First-principles data

At the r²SCAN+U level, the (10-1) facet of monoclinic Ca2CrNbO6 (P2_1/c, No. 14) (outermost layer 2 O, subsurface O) shows a magnetization integrated within the sphere around each topmost Cr atom of 2.22 Bohr magnetons.

At the r2SCAN level, the (210) facet of tetragonal CaCr2Al10 (P4/nmm, No. 129) (outermost layer Al (out of 4 Al), subsurface Cr (out of CrAl), Al (out of CrAl), 3 Al (out of 4 Al) and 2 Al) shows a magnetization integrated within the sphere around each topmost Cr atom of 3.29 Bohr magnetons.

At the r2SCAN level, the (100) facet of tetragonal HfV2Ga4 (I4/mmm, No. 139) (outermost layer 2 Ga, subsurface HfV2) shows a magnetization integrated within the sphere around each topmost V atom of 1.64 Bohr magnetons.

According to r²SCAN+U, the (001) facet of perovskite SmTiO3 (outermost layer 2 O, subsurface O) (remark: 4f moments left out) has a magnetization integrated within the sphere around each topmost Ti atom of 0.51 Bohr magnetons.

According to r²SCAN+U, the (111) surface of Sr2SnVO6 (P21/c) (ending in O (out of 4 O) over 3 O (out of 4 O) and O) has a magnetization integrated within the sphere around each topmost V atom of 0.00 Bohr magnetons.

At the r2SCAN level, the (001) facet of orthorhombic manganese monoboride (Cmcm, No. 63) (outermost layer MnB, subsurface MnB) shows a magnetization integrated within the sphere around each topmost Mn atom of 3.00 Bohr magnetons.

According to r²SCAN+U, the (010) facet of orthorhombic NiFeO(PO4) (Pnma, No. 62) (outermost layer a half-occupied layer of Ni, subsurface O) has a magnetization integrated within the sphere around each topmost Ni atom of 1.62 Bohr magnetons and a magnetization integrated within the sphere around each topmost Fe atom of 3.84 Bohr magnetons.

At the r²SCAN+U level, the (100) facet of orthorhombic SmVO3 (Pnma, No. 62) (outermost layer 2 O, subsurface Sm) (remark: 4f moments left out) shows a magnetization integrated within the sphere around each topmost V atom of 1.38 Bohr magnetons.

At the r2SCAN level, the (100) facet of cubic palladium difluoride (Pa-3, No. 205) (outermost layer F, subsurface Pd) shows a magnetization integrated within the sphere around each topmost Pd atom of 0.01 Bohr magnetons.

At the r2SCAN level, the (10-10) facet of trigonal Ba3Mn2WO9 (P-3m1, No. 164) (outermost layer a half-occupied layer of O, subsurface BaMnO, 2 O and BaWO) shows a magnetization integrated within the sphere around each topmost Mn atom of 2.91 Bohr magnetons.

According to r2SCAN, the (11-3) facet of monoclinic La2CoIrO6 (P2_1/c, No. 14) (outermost layer O, subsurface 3 O) has a magnetization integrated within the sphere around each topmost Co atom of 2.54 Bohr magnetons and a magnetization integrated within the sphere around each topmost Ir atom of 0.39 Bohr magnetons.

According to r²SCAN+U, the (10-1) facet of monoclinic Mn2O(BO3) (P2_1/c, No. 14) (outermost layer O (out of Mn2O3B), subsurface Mn2O2B (out of Mn2O3B) and O) has a magnetization integrated within the sphere around each topmost Mn atom of 3.97 Bohr magnetons.

According to r2SCAN, the (101) facet of tetragonal La3Ti2O7 (I4/mmm, No. 139) (outermost layer a half-occupied layer of La, subsurface O, La and O) has a magnetization integrated within the sphere around each topmost Ti atom of 0.72 Bohr magnetons.

At the r2SCAN level, the (001) facet of tetragonal Sc2Fe (I4/mmm, No. 139) (outermost layer Sc, subsurface Fe) shows a magnetization integrated within the sphere around each topmost Fe atom of 0.35 Bohr magnetons.

At the r²SCAN+U level, the (100) facet of triclinic MoO(SO4) (P-1, No. 2) (outermost layer S, subsurface O) shows a magnetization integrated within the sphere around each topmost Mo atom of 0.49 Bohr magnetons.

According to r2SCAN, the (10-10) facet of hexagonal Gd3MnAlS7 (P6_3, No. 173) (outermost layer a half-occupied layer of Mn, subsurface 2 S) has a magnetization integrated within the sphere around each topmost Mn atom of 3.94 Bohr magnetons and a magnetization integrated within the sphere around each topmost Gd atom of 6.94 Bohr magnetons.

At the r2SCAN level, the (10-10) facet of hexagonal Mn2GeC (P6_3/mmc, No. 194) (outermost layer Ge (out of Mn2Ge), subsurface 2 Mn (out of Mn2Ge) and 2 C) shows a magnetization integrated within the sphere around each topmost Mn atom of 2.89 Bohr magnetons.

At the r2SCAN level, the (120) facet of MnVO3-II (outermost layer O (out of MnO2), subsurface O, MnO (out of MnO2) and 2 V) shows a magnetization integrated within the sphere around each topmost Mn atom of 3.88 Bohr magnetons and a magnetization integrated within the sphere around each topmost V atom of 0.29 Bohr magnetons.

According to r2SCAN, the (110) facet of orthorhombic Mn2SnS4 (Cmmm, No. 65) (outermost layer a half-occupied layer of MnSn, subsurface 2 S) has a magnetization integrated within the sphere around each topmost Mn atom of 3.97 Bohr magnetons.

At the r²SCAN+U level, the (0001) facet of rhombohedral SrMnF6 (R-3, No. 148) (outermost layer a half-occupied layer of Sr, subsurface 3 F) shows a magnetization integrated within the sphere around each topmost Mn atom of 2.41 Bohr magnetons.

According to r²SCAN+U, the (010) facet of orthorhombic Na2TiCl4 (Pbam, No. 55) (outermost layer Cl, subsurface Na) has a magnetization integrated within the sphere around each topmost Ti atom of 1.57 Bohr magnetons.

At the r2SCAN level, the (10-10) facet of hexagonal Ni3In (P6_3/mmc, No. 194) (outermost layer In, subsurface Ni) shows a magnetization integrated within the sphere around each topmost Ni atom of 0.69 Bohr magnetons.

According to r²SCAN+rVV10, the (10-10) surface of Er6MnBi2 (P-62m) (ending in Er over Bi) (remark: 4f moments left out) has a magnetization integrated within the sphere around each topmost Er atom of 0.15 Bohr magnetons and a magnetization integrated within the sphere around each topmost Mn atom of 3.52 Bohr magnetons.

According to r2SCAN, the (110) facet of kappa-Co3AlC (Pm-3m, No. 221) (outermost layer a half-occupied layer of Co, subsurface CoAlC) has a magnetization integrated within the sphere around each topmost Co atom of 1.66 Bohr magnetons.

According to r2SCAN, the (001) facet of 6H-SrIrO3 (outermost layer a half-occupied layer of Ir, subsurface O) has a magnetization integrated within the sphere around each topmost Ir atom of 0.02 Bohr magnetons.

According to r²SCAN+U, the (010) facet of orthorhombic Sr2Mn2O5 (Pbam, No. 55) (outermost layer a half-occupied layer of O, subsurface O and Mn) has a magnetization integrated within the sphere around each topmost Mn atom of 3.14 Bohr magnetons.

At the r2SCAN level, the (001) facet of tetragonal LaMnSi (P4/nmm, No. 129) (outermost layer La, subsurface Si) shows a magnetization integrated within the sphere around each topmost Mn atom of 3.56 Bohr magnetons.

According to r²SCAN+U, the (10-2) surface of Fe2B2O5 (P-1) (ending in O over O and Fe2B2O) has a magnetization integrated within the sphere around each topmost Fe atom of 3.34 Bohr magnetons.

At the r2SCAN level, the (101) facet of orthorhombic Ba2ReO5 (Pnma, No. 62) (outermost layer 2 O, subsurface Ba) shows a magnetization integrated within the sphere around each topmost Re atom of 0.06 Bohr magnetons.

According to r2SCAN, the (100) facet of tetragonal TiV2N (P4/nmm, No. 129) (outermost layer TiV2N, subsurface TiV2N) has a magnetization integrated within the sphere around each topmost V atom of 1.62 Bohr magnetons.

At the r2SCAN level, the (001) surface of K2NiF4-type Ba2RuO4 (I4/mmm) (ending in O over Ba) shows a magnetization integrated within the sphere around each topmost Ru atom of 1.15 Bohr magnetons.

According to r²SCAN+U, the (10-14) facet of rhombohedral MnSn(BO3)2 (R-3, No. 148) (outermost layer O, subsurface O and MnSnB2O2) has a magnetization integrated within the sphere around each topmost Mn atom of 4.11 Bohr magnetons.